Computed values

## an O vacancy with added H near the interface of amorphous Al2O3 on amorphous SiO2, 0.5 Å into the amorphous SiO2 from interface 1
HISS results
remark: one site in one model; a metastable level in HSE06; the defect moves or rebonds away from this site; includes a wider rearrangement of the stack; an unsure charge correction; the same calculation in HSE06 missed its lab check
E(+1/0) − EV, with EV of amorphous Al2O3: 5.43 eV

## Ga vacancy near the In0.5Ga0.5As(110)/Al2O3 interface, 9.1 Å deep in In0.5Ga0.5As at the lower interface 2, In0.5Ga0.5As(110)/Al2O3, 4 As neighbours
HSE06 results
remark: one site in one model; one charge is only metastable; the defect moves or rebonds away from this site; this method missed its lab check
E(+2/+1) − EV, with EV of amorphous Al2O3: 2.89 eV
EC − Et (+2/+1, a-Al2O3): 2.54 eV
Fermi level position above the In0.5Ga0.5As VBM where the stable charge state changes between +1 and 0: 0.82 eV
(+1/0) charge transition level below the CBM of In0.5Ga0.5As: -0.30 eV
E(+1/0) − EV, with EV of amorphous Al2O3: 4.19 eV
EC − Et (+1/0, a-Al2O3): 1.25 eV